the reaction Al(CH3)3Cl* → Al(CH3)3* + Cl* on Al-terminated Ni2Al3(10-11) / rev-vdW-DF2 (remark: this method puts whole depositions too far uphill) / reaction energy (each species adsorbed separately): -0.32 eV
the reaction Ir(EtCp)(chd)* → Ir(cyclo[C(CH2CH2)CHCHCHCH])(chd)* + H* on Ir(100), chd: 1,3-cyclohexadiene / optB88-vdW//rev-vdW-DF2 (remark: this method puts whole depositions too far uphill; an adsorbed state has a lower form, perhaps behind a barrier; an adsorbate's ring lies on the surface, and has nearly left its metal) / reaction energy (each species adsorbed separately): -3.91 eV
the reaction CH3CH2OH* → CH3CHOH* + H* on Rh(111) precovered with 1.9 acac per nm², 1.57 nm² cell, acac: acetylacetonate / optB88-vdW//rev-vdW-DF2 (remark: not checked against measurements) / reaction energy (each species adsorbed separately): 0.32 eV
bare anatase TiO2(001) surface, etch step *TiF2 + HF(g) → *TiF2-F + H (on 1 F) (HF splitting its H-F bond; once the site has reacted with 2 HF), surface unit cell of 1.28 nm² / HSE06-D3(BJ)//r2SCAN+rVV10 (remark: not checked against measurements; other bonds change too; the product isn't quite the equation's; the surface is metastable, as it has a lower form) / reaction energy (from the separated reactants to the product): -0.72 eV
C(100)-(2×1):H diamond, singly H-terminated dimer atoms, etch step (*C)2(*CH)CH → the surface without it + CH2(g) (CH2 leaving, with its neighbour's H), surface unit cell of 1.01 nm² / HSE06-D3(BJ)//r2SCAN+rVV10 (remark: r2SCAN+rVV10 missed its lab check on desorption; for the first to leave a perfect terrace; its electronic state is in doubt; other bonds change too) / reaction energy (to the separated products): 11.18 eV
2 × 1 H-covered (001) surface of cubic 3C-SiC, reaction H(g) + H* → H2(g) (abstraction by a radical) at a surface Si atom, surface cell area 1.52 nm² / r2SCAN+rVV10 (remark: not checked against measurements) / reaction energy (from the separated reactants to the separated products): -0.94 eV / reaction energy (from the separated reactants to the adsorbed products, before desorption): -0.97 eV / desorption energy of the gaseous product: 0.03 eV
amorphous GeSe, reaction Ge-Se + NH3 → Ge-NH2 + H-Se of one molecule with one Ge-Se bond, at one 2.51 Å bond picked for a low product, with the attacked Ge bonded to 3 Se, and the leaving Se to 2 Ge at an angle of 101° to the bond / rev-vdW-DF2 on r2SCAN+rVV10 geometries (remark: the same calculation in r2SCAN+rVV10 missed its lab check on reaction energies; a learned potential made the glass; other bonds change too; the attacked bond doesn't fully break) / reaction energy (from the free gas and the empty glass, negative if favourable): 0.75 eV
*Mo(HBr)NBr3 → *MoNBr3 + *HBr on β-Mo2N(001) (Mo/N-terminated) / rev-vdW-DF2 (remark: this method puts whole depositions too far uphill) / reaction energy (each species adsorbed separately): -0.20 eV
β-Si3N4(0001) with 6.0 × 10¹⁴ NH2/cm² and 6.0 × 10¹⁴ NH/cm², etch step (*N)2(*NH)SiH + HCl(g) → (*N)2(*NH)SiCl + H2(g) (HCl replacing H), 1.50 nm² supercell / HSE06-D3(BJ)//r2SCAN+rVV10 with a CCSD(T) cluster correction (remark: not checked against measurements) / reaction energy (from the separated reactants to the separated products): -0.99 eV / reaction energy (from the separated reactants to the adsorbed products, before desorption): -1.06 eV / desorption energy of the gaseous product: 0.07 eV
elementary step cyclo[C(CF3)CHC(CF3)OSiHO]* → cyclo[C(CF3)CHC(CF3)OSiO]* + H* on the Cu(111) surface / RPBE//rev-vdW-DF2 (remark: not checked against measurements) / reaction energy (each species adsorbed separately): -0.49 eV
clean Si(001)-2×1, strained by +1.5% in its plane, reaction Bi (second layer) + Si (top layer) → Bi (top layer) + Si (second layer) (direct exchange between the top two layers; the two bonded atoms swap places directly, with no adatom or vacancy to help), 2.44 nm² cell / RPBE//r2SCAN+rVV10 (remark: not checked against measurements; a bare dimer is flat rather than buckled in some state; on this stretched face a flat dimer may be lower) / reaction energy: -1.23 eV / reaction energy (to the product, at the best site found): -1.43 eV
Al(111) clean surface, reaction Co(C5H5)(CO)* → Co(C5H5)* + CO* (further dissociation; following CoCp(CO)2 → Co(C5H5)(CO)* + CO*; the grafted Co is bonded to three Al of the surface), surface cell area 1.10 nm² / rev-vdW-DF2//r2SCAN+rVV10 (remark: not checked against measurements) / reaction energy: 0.38 eV / reaction energy (to the product, at the best site found): 0.09 eV
dimer-reconstructed Si(100)-(2×1) surface with each dimer atom capped by one F, etch step (*Si)SnF3 + F(g) → *Si• + SnF4(g) (F• breaking the last Sn-Si back bond, from the Sn side; once the site has reacted with 2 F2; Sn in place of the reacting Si atom), surface unit cell of 1.18 nm² / HSE06-D3(BJ)//r2SCAN+rVV10 (remark: not checked against measurements) / reaction energy (from the separated reactants to the separated products): -2.05 eV
F-covered RuAl(110) (1.0 F/nm² on the terrace), etch step *RuF3 + *F → RuF4(g) (the Ru is an adatom, and takes F from the terrace), surface unit cell of 1.00 nm² / r2SCAN+rVV10 (remark: not checked against measurements; r2SCAN+rVV10's magnetism here may be an artefact) / reaction energy (to the adsorbed product in its lowest form found): 0.48 eV
surface reaction cyclo[CH(SiI)CHCHCHCH]* → cyclo[CH(Si)CHCHCHCH]* + I* over the Si-terminated (210) facet of HfSi (axes b < c < a) / optB88-vdW//rev-vdW-DF2 (remark: not checked against measurements) / reaction energy (each species adsorbed separately): 0.26 eV
bare bixbyite In2O3(111) slab, etch step *OH + *OH → *O + H2O(g) (H2O forming from OH and a neighbouring OH; once the site has reacted with 2 HF), 1.78 nm² supercell / RPBE//r2SCAN+rVV10 (remark: not checked against measurements; the initial surface may have a lower form; the product is barely a minimum) / reaction energy (to the adsorbed products, before desorption): 1.32 eV
surface reaction Hf(NH2)I_ads → HfI_ads + NH2_ads at the Hf/N-terminated (100) surface of HfN / RPBE//rev-vdW-DF2 (remark: this method puts whole depositions too far uphill) / reaction energy (each species adsorbed separately): 1.34 eV
surface reaction SiClCH2CHCH2_ads → CH2CHCH2_ads + SiCl_ads at the Co/Si-terminated (110) surface of CoSi2 / r2SCAN+rVV10//rev-vdW-DF2 (remark: not checked against measurements; the surface itself rearranges) / reaction energy (each species adsorbed separately): -0.22 eV
a-HfSiO4, reaction Si-O + H2S → Si-SH + H-O of one molecule with one Si-O bond, for one 1.63 Å Si–O bond chosen for a low-energy transition state, attacked Si bonded to 4 O, leaving O bonded to 1 Si and 1 Hf with a bond angle of 121° / rev-vdW-DF2 on r2SCAN+rVV10 geometries (remark: the same calculation in r2SCAN+rVV10 missed its lab check on reaction energies; a learned potential made the glass; other bonds change too; the search is unsure in glasses with a metal) / reaction energy (from the free gas and the empty glass, negative if favourable): 0.18 eV
Ge(110) surface with each topmost Ge atom bonded to one H atom, etch step (*Ge)(*GeH)GeF2 + HF(g) + H2O(g) → (*GeH)GeF3 + *GeH + H2O(g) (HF breaking the Ge-Ge back bond, with H2O as the proton's relay; once the site has reacted with 1 HF), 1.36 nm² supercell / RPBE//r2SCAN+rVV10 (remark: not checked against measurements; other bonds change too) / reaction energy (from the separated reactants to the separated products): 0.56 eV / reaction energy (from the separated reactants to the adsorbed products, before desorption): 0.50 eV
a-TiSi2O6, reaction Si-O + NH3 → Si-NH2 + H-O of one molecule with one Si-O bond, attack on Si bonded to 4 O, cleaving one typical 1.61 Å bond to O that bridges 2 Si at 134° / PBE0-D3(BJ) on r2SCAN+rVV10 geometries (remark: the same calculation in r2SCAN+rVV10 missed its lab check on reaction energies; a learned potential made the glass; other bonds change too; the search is unsure in glasses with a metal; the attacked bond doesn't fully break; counted from a lower form of the glass) / reaction energy (from the free gas and the empty glass, negative if favourable): 0.93 eV
clean InAs(111)B-2×2, reaction PH3(g) → PH2* + H* (dissociative adsorption) at two atoms of one trimer (bare As and bare As), 1.92 nm² cell / HSE06-D3(BJ)//r2SCAN+rVV10 (remark: not checked against measurements; other bonds change too) / reaction energy (from the separated reactants to the product): 1.22 eV
elementary step *N2H4 → 2 *NH2 on Ru(0001) in the presence of 2.0 preadsorbed CH2CHCHCH2 species per nm², 1.02 nm² surface supercell / RPBE//rev-vdW-DF2 (remark: not checked against measurements) / reaction energy (each species adsorbed separately): -1.78 eV
GaN(0001) with 0.75 ML OH and 0.25 ML H2O on the uppermost Ga atoms (ML per top Ga), reaction O-H* + InMe3 → O-InMe2* + CH4 (first ligand exchange), surface cell area 1.05 nm² / HSE06-D3(BJ)//r2SCAN+rVV10 (remark: not checked against measurements; the polar slab has an unscreened field) / reaction energy (from the separated reactants to the separated products, at the best site found): -2.20 eV
MoO2I* → MoOI* + O* on Mo(110) with 6.2 × 10¹⁴ O atoms/cm² present beforehand, 1.12 nm² surface supercell / rev-vdW-DF2 (remark: this method puts whole depositions too far uphill; the layer rearranges into a higher form than its reference, and a lower one may exist) / reaction energy (each species adsorbed separately): -0.53 eV
Si2H6* dissociation into SiH3SiH2* and H* on the Si-terminated (112) surface of tetragonal MoSi2 with 5.6 preadsorbed I atoms per nm², 1.24 nm² surface supercell / rev-vdW-DF2 (remark: not checked against measurements; the surface itself rearranges; the layer rearranges into a higher form than its reference, and a lower one may exist; the search may have missed a lower arrangement of the layer) / reaction energy (each species adsorbed separately): -0.06 eV
phosphosilicate glass with one P to eight Si (modelled as Si32P4O74), reaction Si-O + CH3OH → Si-OCH3 + H-O of one molecule with one Si-O bond, lowest found in a search over such bonds / r2SCAN on r2SCAN+rVV10 geometries (remark: the same calculation in r2SCAN+rVV10 missed its lab check on reaction energies; the glass is a bond-switching model) / reaction energy (from the free gas and the empty glass, negative if favourable): -0.32 eV
dissociation of adsorbed SiFCH3 into adsorbed SiCH3 and adsorbed F on the Si-terminated (021) surface of ZrSi2 (c < a < b setting) / rev-vdW-DF2 (remark: not checked against measurements) / reaction energy (each species adsorbed separately): -0.32 eV
the reaction SiBr4* → SiBr3* + Br* on Si-terminated Mo3Si(110) precovered with 11.8 Si per nm², 1.35 nm² cell / r2SCAN+rVV10//rev-vdW-DF2 (remark: not checked against measurements; the surface itself rearranges) / reaction energy (each species adsorbed separately): -1.30 eV
surface step SiH4* + Br* ⟶ SiH3* + HBr* on Mo5Si3(110) terminated by Si / optB88-vdW//rev-vdW-DF2 (remark: not checked against measurements) / reaction energy (each species adsorbed separately): 1.25 eV
a-SiO2 surface, OH coverage 4.1 nm⁻², reaction O-H* + O-SiMe2Cl* → (O)2SiMe2* + HCl (later ligand exchange; following O-H* + SiMe2Cl2 → O-SiMe2Cl* + HCl; the grafted Si is bonded to one O of the surface), surface cell area 1.45 nm² / ωB97M-V//r2SCAN+rVV10 with a CCSD(T) cluster correction (remark: not checked against measurements; one patch of a glass that a learned potential made) / reaction energy (to the separated products): 0.46 eV / reaction energy (to the adsorbed products, before desorption): 0.20 eV / desorption energy of the gaseous product: 0.26 eV
the reaction Al(N(CH3)2)* → Al* + N(CH3)2* on Al-terminated D023-ZrAl3(110) / r2SCAN+rVV10//rev-vdW-DF2 (remark: this method puts whole depositions too far uphill) / reaction energy (each species adsorbed separately): -0.60 eV